Compound; Case; Functional; Remark; Result
amorphous InGaZnO4 (cooled at 3 K/ps); "In atom (bonded to 5 O; 2.60 Å from the defect) at interstitial H (charge +1; as a hydroxyl; nearest metals Ga at 2.4 Å, In at 2.6 Å, Zn at 2.7 Å, Zn at 2.7 Å and Ga at 2.9 Å)"; DFT (r2SCAN); "such values missed their lab check, which had only other elements; a learned potential made the glass"; "¹¹⁵In NMR quadrupolar coupling parameter C_Q -276 MHz; asymmetry parameter η of the electric field gradient tensor 0.48"
porous OSG low-k dielectric (SiCOH) with Si:CH3 = 3:2 (represented by Si₂₇C₁₈O₄₅H₅₄); reaction Si-CH3 + HCl → Si-Cl + CH4 of one molecule with one Si-CH3 bond, at one 1.84 Å bond picked for a low product, with the attacked Si bonded to 3 O and 1 C, and the leaving C to 3 H and 1 Si at angles of 110°, 111° and 111° to the bond; transition-state theory on r2SCAN+rVV10; "not checked against measurements; the glass is a bond-switching model; may be several orders of magnitude too high; no tunnelling or back reaction"; "intrinsic rate constant at 25 °C with the molecule in place at the bond (log10 of the value in s⁻¹) -22.1; log₁₀ k_eff (effective rate per bond in s⁻¹, equilibrium with 1 bar gas, 25 °C) -22.6"
Ge vacancy near the interface of SiO2 on relaxed Si0.75Ge0.25(001); 7.9 Å into the Si0.75Ge0.25 from interface 1, at a site bonded to 1 Ge + 3 Si; hybrid DFT (HSE06); one site in one model; "net spin polarization N↑ − N↓ in charge state +2 0.00 Bohr magnetons; shortest Si-Ge distance across the vacancy in charge state +2 3.71 Å"
α-cristobalite SiO₂(101) with 4.9 Q³ silanols/nm²; "C atom (in C4H11NSi; bonded to 3 H and Si; one of 2 alike) of the adsorbed product of the step O-SiMe2(NMe2)* + H → O-SiMe2(NMeCH2)* + H2 (earlier: SiMe2(NMe2)2 binds at O-H and loses NMe2 as HNMe2), coverage 0.61 per nm²"; r2SCAN on r2SCAN+rVV10 geometries; the product may have lower forms; "Bader atomic charge q(C) in the electronic ground state -0.79 e; final-state partial charge on C from Bader analysis, including the charge of the core hole -1.42 e; adsorbate Bader electron gain in the core-hole state (overstates charge transfer) 0.08"
monoclinic ZrO₂; F_O defect, charge 0, spin 1/2, on the O site with 3 Zr at a mean 2.09 Å, about C1 symmetry, nucleus: O with 4 Zr at 2.14 to 2.29 Å, 2.14 Å from the atom with the most spin; r2SCAN on HSE06 geometries; -; "¹⁷O nuclear quadrupole coupling e²Qq/h 0.36 MHz; ∫(ρ↑ − ρ↓) dV over the atom's Voronoi cell 0.068 electrons"
Cl-substituted hydroxylated β-Ga₂O₃(010) (2.9 OH/nm² replaced, out of 5.8 terminal and 5.8 bridging OH/nm²); reaction OH(surface) + 1/2 Cl2(g) → Cl(surface) + 1/2 O2(g) + 1/2 H2(g), 1.37 nm² cell; RPBE//r2SCAN+rVV10; not checked against measurements; coverage-averaged reaction energy, 0 → this coverage 0.94 eV
gas-phase reaction ZnEt2 → ZnHEt + C2H4; -; CCSD(T)//PBE0-D3(BJ); not checked against measurements; single-step enthalpy barrier at 298 K 187.6 kJ mol⁻¹
clean α-Al₂O₃(0001) surface; ordered monolayer of the amine C4H11N (R-NH2 → RNH2*, R = butyl), 2.56 molecules per nm², 1 per cell; BEEF-vdW on rev-vdW-DF2 geometries; "this kind of calculation missed its lab check; such changes were mostly too negative"; ΔΦ (vacuum level shift, no band bending) -1.51 eV
tBuCOOH adsorbed on bare θ-TaN(0001), ending in Ta; coverage 1.12 per nm², intact; rev-vdW-DF2; "the surface is metastable, as it has a lower form; at best metastable, as a reacted form is lower in r2SCAN+rVV10"; shortest C_ads–Ta_surf bond distance 2.21 Å
C49 ZrSi₂; r2SCAN structure, axes c < a < b; r2SCAN with spin–orbit coupling; -; "ρ₀λ product along a (constant mean free path approximation) 22.1 ×10⁻¹⁶ Ω m²; ρ₀λ product along b (constant mean free path approximation) 41.2 ×10⁻¹⁶ Ω m²; (ρ₀λ)_c, constant mean free path 18.3 ×10⁻¹⁶ Ω m²; ρλ product (constant mean free path, from the direction-averaged conductivity) 24.2 ×10⁻¹⁶ Ω m²"
clean Ir(111) surface; reaction aniline → C6H6N* + H* (by C-H scission), 1.02 nm² cell; r2SCAN+rVV10; this method missed its lab check on barriers; "energy barrier with respect to the adsorbed state 1.34 eV; transition-state energy referenced to the reactants at infinite separation -1.58 eV"
the aqueous cleavage of the Si-N bond of SiH2(NH2)-NHSiH3 (a cluster model of hydrogen-rich nitride or polysilazane) by HF; 3 further explicit waters, etchant at 1 mol/L, associative path; DLPNO-CCSD(T)/CBS//B3LYP-D4 plus ωB97M-V/SMD solvation; "this method missed its lab check; probably overstates the barrier, as another protonated group would leave first; ωB97M-V's Si-N barriers are far below those from measured etch rates"; "effective activation Gibbs energy at 25 °C (maximum rise above the lowest preceding minimum, reactants included) 70.7 kJ mol⁻¹; log10 of the reaction rate per bond in 1/s from the Eyring equation at 25 °C with 1 M etchant 0.4"